When an O atom (bonded to 2 In, 1 Ga and 1 Zn; 2.77 Å from the defect) at an O vacancy holding one H (charge -1; as H on metal; the missing O was bonded to 2 In and 1 Ga; nearest metals Ga at 2.1 Å, Ga at 2.3 Å, In at 2.6 Å, In at 2.8 Å and In at 3.5 Å) in amorphous-phase InGaZnO$_{4}$ is calculated with r²SCAN (remark: such values missed their lab check; a learned potential made the glass; it may ionize in a larger cell; metals trap two of the electrons, and in HSE06 such forms are almost never as stable as charge +1), the ¹⁷O quadrupole coupling constant (C_Q) is 5.29 MHz and the EFG asymmetry parameter η is 0.46.
When a short-circuited W(110)/Hf$_{0.5}$Zr$_{0.5}$O$_{2}$(001)/W(110) capacitor with a polar Pca2_1 film (8 cation planes thick, ordered alloy, bcc W strained to fit the film, abrupt single-domain model, polarization counted from cubic fluorite, with 1 O added for each outermost cation at its top interface, polarized toward the top interface) is calculated with LDA on r2SCAN+rVV10 geometries (remark: the same calculation in HSE06 missed its lab check), the electron barrier Φ$_{e}$ at the interface with negative bound polarization charge is 1.21 eV, the Schottky barrier for electrons Φ$_{Bn}$ (P toward the contact) is 1.17 eV, the E$_{F}$ − E$_{V}$ at the interface that the polarisation points away from is 2.77 eV and the Φ$_{p}$ (P pointing toward the interface) is 2.81 eV.
When the reaction HF(g) → HF(surface, split or whole) on restructured amorphous SiO$_{2}$ surface bearing OH groups following uptake of 0.7 HF per nm² (lateral cell area of 1.45 nm²) is calculated with (RPA+rSE)@PBEsol//r2SCAN+rVV10 (remark: not checked against measurements; a rebuilt layer, which a real surface needn't reach; one patch of a glass that a learned potential made), the average reaction energy from zero to this coverage is -1.15 eV.
When Cl atom adsorbed on bare MgO(100) (adsorbate loading of 0.71 per nm²) is calculated with RPBE-D3//r2SCAN+rVV10 (remark: not checked against measurements), the adsorption energy (negative if bound) is -1.41 eV and the E$_{ads}$ (vs. ½ Cl$_{2}$) is -0.11 eV.
When a C atom (bonded to 3 H and C; one of 2 alike) of intact adsorbed 3-hexyne on clean Ru(0001) surface (coverage = 0.99/nm2) is calculated with RPBE ΔSCF on r2SCAN+rVV10 geometries (remark: not checked against measurements), the core-level C 1s binding-energy shift (relative to C bonded to 3 H and C in gaseous hexyne, after adding the adsorbate-free surface's work function) is -1.24 eV.
When diffusion of Rh-site Re via Rh vacancies in Rh (Fm-3m, No. 225) (path: the lowest for long-range travel) is calculated with r²SCAN, the activation barrier for hopping is 2.58 eV.
When a regular Si-Si bond with added F (charge +1; 1.2 Å into the Si from the interface; nearest its centre are F at 0.3 Å, Si at 1.8 Å and Si at 2.0 Å) in a stack of nitrided SiO2 on Si(001) is calculated with PBEsol on HSE06 geometries (remark: atoms' shifts narrowly missed their lab check; one small model of the interface), the defect-induced initial-state Si 2p CLS of a single atom at 4.0 Å from the centre of the defect is 0.27 eV, the defect-induced initial-state O 1s CLS of a single atom at 4.3 Å from the centre of the defect is 0.45 eV, the defect-induced initial-state Si 2p binding-energy shift averaged over 2 atoms 5.0 Å from the defect center is 0.27 eV and the defect-induced initial-state Si 2p CLS of a single atom at 5.4 Å from the centre of the defect is 0.97 eV.
When an N atom (bonded to 2 H, and to Ti of the surface) of intact adsorbed NH2 on TiN(111) slab capped by a complete O plane in place of the next N plane, with one O–H bond per three capping O atoms (coverage = 1.08/nm2) is calculated with r2SCAN on r2SCAN+rVV10 geometries (remark: an idealized termination; at best metastable, as a reacted form is lower; a bond of the surface opens; the hole is probably overscreened in this small cell), the Bader atomic charge q(N) in the core-hole final state, hole charge counted is -1.27 e and the increase in the adsorbate's Bader electron population with the core hole (an overestimate of the charge transfer) is 0.58.
When the N-Sn pair ($\mathrm{N_{i}}$–$\mathrm{Sn_{Si}}$) in diamond cubic Si (Fd-3m, No. 227) (charge 0, spin 1/2, about Cs symmetry, nucleus: Sn with 4 Si at 2.55 to 2.64 Å, part of the defect, 3.22 Å from the atom with the most spin) is calculated with HSE06 (remark: sensitive to the k-mesh; the isotropic part lacks core polarization), the a$_{iso}$(¹¹⁹Sn) is -619 MHz and the axial component b of the tin-119 hyperfine tensor (A∥ = A$_{iso}$ + 2b) is 28.8 MHz.
When COS adsorbed on bare Cu(111) (coverage 1.14 per nm², reacted: split into CO (on Cu) and S (on Cu), 1 S-C bond opened) is calculated with rev-vdW-DF2 (remark: the same calculation in r2SCAN+rVV10 missed its lab check; other products may be lower), the energy change on reactive adsorption of the gas-phase molecule (negative if exothermic) is -1.60 eV.
We ran scalar-relativistic MP2 on the oxygen–rhodium neutral-atom pair in isolation (spin treatment: unrestricted, state: lowest found) (remark: unlike r2SCAN's) and found that its N↑ − N↓ at 1.1 Å separation is 1 and its N↑ − N↓ at 1.2 Å separation is 1.
When a Ga atom (bonded to 4 O; 3.97 Å from the defect) at an O vacancy (charge +2; the missing O was bonded to 2 In and 2 Zn; nearest metals Zn at 1.7 Å, In at 2.6 Å, Ga at 3.0 Å, Zn at 3.1 Å and Zn at 3.2 Å) in amorphous indium gallium zinc oxide with an atomic ratio of In:Ga:Zn = 1:1:2 is calculated with HSE06 on r2SCAN geometries (remark: such values missed their lab check; a learned potential made the glass; includes a lasting rearrangement of the glass; the sign means little, as η is near 1), the ⁷¹Ga quadrupole coupling constant (C_Q) is 10.7 MHz.
We ran scalar-relativistic CCSD(T) on the arsenic–yttrium neutral-atom pair in isolation (CM-frame energies, classical scattering off the repulsive wall of the lowest electronic state found) (remark: not checked against measurements; less sure, as one determinant describes the pair poorly) and found that its momentum transfer cross-section σ$_{mt}$ at a collision energy of 100 eV is 4.59 Å², its momentum transfer cross-section σ$_{mt}$ at a collision energy of 300 eV is 2.78 Å², its momentum transfer cross-section σ$_{mt}$ at a collision energy of 1000 eV is 1.47 Å² and its momentum transfer cross-section σ$_{mt}$ at a collision energy of 3000 eV is 0.781 Å².
We ran rev-vdW-DF2//r2SCAN+rVV10 on HI(ads) on bare α-phase Al$_{2}$O$_{3}$(0001) (coverage 0.73 per nm², reacted: split into I (on Al) and H (on O), 1 I-H bond opened) (remark: not checked against measurements; other products may be lower) and found that its energy change on reactive adsorption of the gas-phase molecule (negative if exothermic) is -1.96 eV.
We ran PBEsol on tetragonal HfO$_{2}$ in P42/nmc with La at 3.12% and Gd at 3.12% of the cation sites and O vacancies at 1.56% of the O sites for charge neutrality (stress-free, Hf$_{30}$LaGdO$_{63}$ SQS supercell, one configuration) (remark: not checked against measurements; the tetragonal cell is distorted, and is tetragonal only on average) and found that its shortest lattice parameter of the pseudocubic cell is 5.090 angstrom, its middle pseudocubic lattice parameter is 5.092 angstrom and its max(a$_{pc}$, b$_{pc}$, c$_{pc}$) is 5.166 angstrom.
When gaseous V(NEtMe)4 (name: tetrakis(ethylmethylamido)vanadium) is calculated with B2GP-PLYP-D3(BJ)//ωB97X-D3(BJ) (remark: not checked against measurements), the vertical ionization potential is 5.67 eV, the IE_ad is 4.87 eV, the AEA is 0.20 eV and the anion VDE is 0.61 eV.
When the reaction Ru(CO)4* → Ru(CO)3* + CO* on Al-terminated RuAl(100) precovered with 3.7 C2H5 per nm² (1.07 nm² cell) is calculated with harmonic transition-state theory on rev-vdW-DF2 (remark: this method missed its lab check on clean surfaces' barriers; it may split as it lands; the layer rearranges into a higher form than its reference, and a lower one may exist; may be too fast, as any rise to the separated fragments isn't counted), the log10(k$_{f}$/s⁻¹) at 200 °C is 11.7, the log10(k$_{f}$/s⁻¹) at 300 °C is 11.8 and the log10(k$_{f}$/s⁻¹) at 400 °C is 11.9.
When the reaction O-H* + Mo(NtBu)2(NMe2)2 → O-Mo(NtBu)(NHtBu)(NMe2)2* (Mo(NtBu)2(NMe2)2 = bis(tert-butylimido)bis(dimethylamido)molybdenum) on amorphous Ta2O5 with 4.7 OH per nm² (1.27 nm² cell) is calculated with rev-vdW-DF2//r2SCAN+rVV10 (remark: r2SCAN+rVV10 missed its lab check on barriers; crowded by its periodic images; one patch of a glass that a learned potential made; the slab has a lower form), the transition-state energy relative to the separated reactants is -1.07 eV.
When the gas-phase oxidative addition Ir(acac)(cod) + NH3 → IrH(acac)(NH2)(cod) (acac: acetylacetonate, cod: 1,5-cyclooctadiene) is calculated with transition-state theory with Eckart tunneling on ωB97M-V//ωB97X-D3(BJ) (remark: this method missed its lab check on rates; may be far slower at low pressure), the log10 of the ratio of reaction rate to collision rate at 100 °C in the high-pressure limit is -23.3, the log10 of the ratio of reaction rate to collision rate at 200 °C in the high-pressure limit is -19.3, the log10 of the ratio of reaction rate to collision rate at 300 °C in the high-pressure limit is -16.7 and the log10 of the ratio of reaction rate to collision rate at 400 °C in the high-pressure limit is -14.8.
When the gas-phase reaction WCl2(OH)4 → WCl2(OH)3 + OH is calculated with a collision-limit estimate on ωB97M-V//PBE0-D3(BJ) (remark: not checked against measurements), the common logarithm of an upper bound on the high-pressure-limit rate constant in s⁻¹ at 200 °C is -13.8, the common logarithm of an upper bound on the high-pressure-limit rate constant in s⁻¹ at 300 °C is -8.2 and the common logarithm of an upper bound on the high-pressure-limit rate constant in s⁻¹ at 400 °C is -4.3.
When the reaction Si-O + H2O → Si-OH + H-O of one molecule with one Si-O bond in vitreous Si$_{4}$O$_{5}$N$_{2}$ (one 1.62 Å bond taken as typical, in a 128° Si–O–Si linkage with 4 O on the attacked Si and 2 Si on the leaving-group O, reactant state with the molecule nearby) is calculated with r2SCAN+rVV10 (remark: a learned potential made the glass), the Bader effective charge of the Si being attacked is 3.26 e, the Bader effective charge of the departing O atom is -1.62 e, the Bader charge on the O atom of the molecule is -1.30 e and the q$_{Bader}$(transferred H) is 0.65 e.
We ran ωB97X-D3(BJ) on the transition structure for the gas-phase conversion of HfI$_{4}$ and Si(NH$_{2}$)$_{4}$ into Hf(NH$_{2}$)I$_{3}$ and SiI(NH$_{2}$)$_{3}$ (singlet path; second reactant: a molecular model of an amino group; surface modeled: silicon nitride) (remark: another of the model's groups binds in the highest saddle, which may lie too low) and found that its distance between the Si and I atoms of the bond being made is 3.62 angstrom and its Mayer's bond order for the nascent silicon-iodine bond is 0.11.
When Cl_O in amorphous In-Ga-Zn-O (In:Ga:Zn = 2:1:1) is calculated with r²SCAN (remark: a learned potential made the glass; not checked against measurements; some of its traps are shallow in r2SCAN, and may ionise in a larger cell), the spread (1σ) of the +1/-1 defect transition level over sites is 0.34 eV.
We ran LAK on r2SCAN geometries on an O atom (bonded to 2 In and 1 Ga; to 3 In and 1 Ga without the defect; 2.74 Å from the defect) at an O vacancy holding one H (charge +1; as H on metal; the missing O was bonded to 3 In and 1 Ga; nearest metals Ga at 1.7 Å, In at 2.2 Å, In at 2.5 Å, Ga at 3.3 Å and In at 3.4 Å) in amorphous indium gallium oxide with an atomic In:Ga ratio of 3:1 (remark: such values missed their lab check; a learned potential made the glass) and found that its ¹⁷O quadrupole coupling constant (C_Q) is 4.08 MHz.